Calculated properties

[r²SCAN] Sn7AgBa2 (No. 115): avg. Bader vol. (Ba) = 30.5 Å^3, avg. Bader vol. (Ag) = 27.6 Å^3, avg. Bader vol. (Sn) = 32.2 Å^3
[r²SCAN] ZnPt6Y2B (No. 166): avg. Bader vol. (Y) = 14.8 Å^3, avg. Bader vol. (Pt) = 21.5 Å^3, avg. Bader vol. (Zn) = 11.4 Å^3, avg. Bader vol. (B) = 5.1 Å^3
[r2SCAN+rVV10] Rb2AsCl5 (No. 107): avg. Bader vol. (Rb) = 27.5 Å^3, avg. Bader vol. (As) = 17.2 Å^3, avg. Bader vol. (Cl) = 31.4 Å^3
[r²SCAN] Y2Mg3Au4 (P-3m1): avg. Bader vol. (Y) = 15.5 Å^3, avg. Bader vol. (Mg) = 7.4 Å^3, avg. Bader vol. (Au) = 34.0 Å^3
[r²SCAN] RhNi8Se8 (No. 225): avg. Bader vol. (Ni) = 12.3 Å^3, avg. Bader vol. (Rh) = 16.5 Å^3, avg. Bader vol. (Se) = 21.8 Å^3
[r²SCAN] Cu2NiSi (I-4m2): avg. Bader vol. (Cu) = 10.6 Å^3, avg. Bader vol. (Ni) = 11.1 Å^3, avg. Bader vol. (Si) = 12.3 Å^3
[r²SCAN] Ga3In3Mg (No. 148): avg. Bader vol. (Mg) = 7.7 Å^3, avg. Bader vol. (In) = 25.9 Å^3, avg. Bader vol. (Ga) = 22.2 Å^3
[r2SCAN+rVV10] FrCl3 (Pnma): avg. Bader vol. (Fr) = 41.3 Å^3, avg. Bader vol. (Cl) = 30.8 Å^3